At the hybrid DFT (HSE06) level, a (110)-oriented film of VPt3Zn2 (~8 Å thick ({110} of the parent tetragonal lattice)) shows a work function φ of 4.75 eV. At the MACE-MPA-0 (machine-learned potential) level, a neutral Hf vacancy (site 1 of 2) in Hf2Ta2SSe7 (space group P3m1) (36-atom cell, from the pure elements) (remark: doubtful: it includes the strain energy of another functional's geometry) shows a ΔE_f of 6.35 eV. According to HSE06+D3(BJ), an ultrathin sheet of TaPt2SSe5 (space group Cm) (N = 2 layers) (remark: doubtful) has a work function φ of 4.39 eV. According to DFT (LDA), InSbS3 (space group C2/m) has an electron effective mass of 0.33 m₀. At the PET-OMat-S (machine-learned potential) level, Sr2VInAl2S8 (space group P-42m) shows a G_Hill of 15.35 GPa, a Young's modulus E in the Hill approximation of 39.60 GPa, a frequency of the highest optical mode at Γ in the computed cell of 457.0 cm-1, a formation energy referenced to the P4/nbm phases of SrVAlS4 and SrInAlS4 of 4.149 meV atom⁻¹, a ν_VRH of 0.290 and a polycrystalline longitudinal sound velocity of 4.128 km s⁻¹. At the MACE-MPA-0 (machine-learned potential) level, the point defect Zr(In) (site 2 of 6) in In2NP (space group P3m1) (1-in-18 replacement) shows a substitutional energy of -1.28 eV. At the DFT (r2SCAN) level, PtNi5 (space group P4/mmm) shows a calculated band gap of 0.00 eV. At the r2SCAN+SOC level, the point defect S(O) (3-fold site) in Y6BiO12 (space group R-3) (doped with 8.33% sulfur) shows a D(E) averaged from about 0.4 eV below to about 0.4 eV above E_F of 0.451 states/eV per atom. According to SOGGA, the neutral point defect Al(Sn) (site 3 of 4) in ZrMn6AlSn5 (space group P-6m2) (39 atoms/cell) has a D(E) averaged from about 0.4 eV below to about 0.4 eV above E_F of 0.656 states/eV per atom, a degree of spin polarisation around E_F of 5.24 % and a largest atomic spin magnetic moment of 2.215 Bohr magnetons. At the DFT (r2SCAN) level, PdCu4Au2 (space group P-4m2) (remark: doubtful) shows a formation energy referenced to the P4/mmm phases of PdAu6 and PdCu6 of -53.66 meV atom⁻¹. At the DFT (r2SCAN) level, the point defect Li(Pd) (site 1 of 4) in CrPd9Ag2 (space group P4/mmm) (1-in-18 replacement) (remark: not the ground state) shows a D(E) averaged from about 0.4 eV below to about 0.4 eV above E_F of 0.900 states/eV per atom, a degree of spin polarisation around E_F of 25.30 %, a total spin magnetic moment of the cell of 5.695 Bohr magnetons and a largest atomic spin magnetic moment of 3.324 Bohr magnetons. At the vdW-DF3-opt2 level, MoNi7 (space group P-6m2) shows a D(E) averaged from about 0.4 eV below to about 0.4 eV above E_F of 1.433 states/eV per atom. At the r2SCAN+rVV10 level, the point defect Mg(W) in Ba3W2O9 (space group R-3c) (1-in-4 replacement) shows a total spin magnetic moment of the cell of 4 Bohr magnetons and a largest atomic spin magnetic moment of 0.825 Bohr magnetons. At the HSEsol level, the Ag3Zn4Al4(100) surface (space group P-1) (slab thickness = 9.4 Å) shows a work function φ of 4.36 eV. At the r2SCAN+rVV10 level, Ta substituting for Zn in ZnSnSb2 (space group I-42d) (1 in 8) (remark: doubtful: it includes the strain energy of another functional's geometry) shows a substitutional energy of 2.74 eV. At the DFT (r2SCAN) level, Pd5Bi2 (space group P-1) shows a unit-cell edge length a of 5.855 angstrom, a length of lattice vector b of 6.809 angstrom and a unit cell dimension c of 7.715 angstrom. According to hybrid DFT (HSE06), the Ti4CoSn(101) surface (space group P4/mcc) (slab thickness = 8.0 Å) has a work function φ of 3.91 eV. According to PET-OMat-S (machine-learned potential), the point defect Co(Ru) in Mg2RuPt9 (space group P4/mmm) (1-in-4 replacement) has a substitutional energy of -0.54 eV. According to DFT-PBEsol, the point defect Hf(La) in LaRh2P2 (space group Cmme) (1-in-6 replacement) has a D(E) averaged from about 0.4 eV below to about 0.4 eV above E_F of 0.490 states/eV per atom. At the hybrid DFT (HSE06) level, the La3Zn2Al(110) surface (space group P4/mmm) (slab thickness = 5.2 Å) shows a calculated band gap of 0.00 eV. According to DFT (r2SCAN), the Na5BrI4(001) surface (space group I4/mmm) (slab thickness = 15.8 Å) has a surface energy per unit area of 0.13 J m-2. According to PBEsol+SOC, beta2-Na2UF6 (remark: doubtful: the moment doesn't fit the electron count, so bands are partly filled on this k-mesh) has a calculated largest spacing between adjacent energy levels near the Fermi level of 3.904 eV and a calculated E_gap (HOMO-LUMO) of 0.000 eV. According to rVV10, Al2PSb (space group R3m) has a calculated largest spacing between adjacent energy levels near the Fermi level of 0.476 eV and a calculated E_gap (HOMO-LUMO) of 0.476 eV. According to DFT-PBEsol, the point defect Pt(Fe) in CsCl-type FeAl (doped with 6.25% platinum) has a D(E) averaged from about 0.4 eV below to about 0.4 eV above E_F of 1.062 states/eV per atom, a degree of spin polarisation around E_F of -55.34 %, a total spin magnetic moment of the cell of 9.41 Bohr magnetons and a largest atomic spin magnetic moment of 0.828 Bohr magnetons. According to HSE06+D3(BJ), an ultrathin sheet of Ta2CrS5Se (space group Cm) (N = 2 layers) has a calculated band gap of 0.00 eV. According to DFT-PBEsol, the BaSrRhO3(100) surface (space group C2/m) (slab thickness = 19.6 Å) has a work function φ of 2.20 eV. According to DFT (r2SCAN), CaV2O6 (space group C2/m) has a mean atomic volume of 14.2 A^3/atom. According to DFT (LDA), Nb2Pt3S6Se4 (space group P3m1) has a D(E) averaged from about 0.4 eV below to about 0.4 eV above E_F of 0.328 states/eV per atom. According to hybrid DFT (HSE06), the point defect Pt(Ti) in B11 TiAu (1-in-16 replacement) has a substitutional energy of 0.29 eV. According to DFT (r2SCAN), the point defect Zr(Y) in CsCl-type YIn (1-in-16 replacement) has a unit-cell edge length a of 3.740 angstrom, an average distance from the dopant site to its 8 nearest neighbors of 3.192 angstrom and an atomic volume change ΔΩ/Ω_0 of -1.133 %. At the r2SCAN+SOC level, the Ca2PtP(010) surface (space group Amm2) (slab thickness = 6.4 Å) shows a D(E) averaged from about 0.2 eV below to about 0.2 eV above E_F of 0.574 states/eV per atom. According to r2SCAN+rVV10, the (010) surface of Sc2ZrNiAu2Al3 (space group Amm2) (18.7 Å film) has a work function φ of 3.89 eV.